Computed values

r2SCAN+rVV10 predicts that cubic AgAt [Fm-3m] has a relative energy of the zinc-blende phase of 27 meV atom⁻¹.